ωB97X-D3(BJ) predicts that gaseous Ge(NMe2)⁺ (singlet, cation of: (dimethylamido)germanium) has a Ge–N interatomic distance of 1.750 Å.